Calculated properties

Compound & Space group & Case & Functional & Remark & Result \\
\hline
In2Al5GaSe4S4 & Cm & - & rVV10 & - & theoretical band gap 1.06 eV \\
Co-Pd-Ni compound Co2PdNi5 & R3m & - & PBEsol+DMFT & - & largest lasting moment of a d shell in the paramagnet 1.143 μB; largest instantaneous moment of a d shell 1.747 μB \\
Mg2Zn3Se2Te3 & R3m & (11-20) surface, 6.4 Å film & DFT-HSE06 & - & theoretical band gap 2.78 eV \\
Ba-Mn-Sn compound BaMn2Sn2 & I4/mmm & neutral Ba vacancy, simulation box of 25 atoms & DFT-PBEsol & - & density of states within about 0.4 eV of the Fermi level 0.524 states/eV per atom; net spin moment of the cell 0.000 μB; largest spin moment on one atom 3.650 μB \\
magnesium gold oxide (MgAuO2) & Cmmm & - & DFT-r2SCAN & - & density of states within about 0.4 eV of the Fermi level 0.240 states/eV per atom; shear modulus (Hill average) 59.34 GPa; Young's modulus (Hill average) 157.5 GPa; Poisson's ratio (Hill average) 0.327; longitudinal speed of sound in a polycrystal 5.127 km/s; transverse speed of sound in a polycrystal 2.599 km/s \\
Sc2GaSn3 & - & (001) film, about 8 Å thick (on the ordered crystal's own axes) & DFT-r2SCAN & - & theoretical band gap 0.00 eV \\
tantalum antimonide (Ta5Sb4) & I4/m & (001) facet, 3.5 Å thick film & DFT-PBEsol & - & work function 4.22 eV \\
Rb2H2Te & C2/c & (010) facet, 8.9 Å thick film & r²SCAN+D3(BJ)-ATM+SOC & doubtful: it includes the strain energy of another functional's geometry & surface energy 0.26 J/m2 \\
indium gallium phosphide (InGa5P6) & P2 & - & DFT-r2SCAN & - & lattice constant a 5.524 Å; lattice constant b 5.527 Å; lattice constant c 8.731 Å \\
manganese nickel sulfide (MnNiS4) & C2/m & - & rVV10 & - & volume 17.1 Å³/atom \\
Nb3CoC4 & Pm-3m & - & r²SCAN+rVV10 & - & net moment 0.15 μB/atom \\
lithium uranium oxide (Li4UO5) & I4/m & (110) facet, 18.9 Å thick film & DFT-HSE06 & - & ionization energy 6.45 eV \\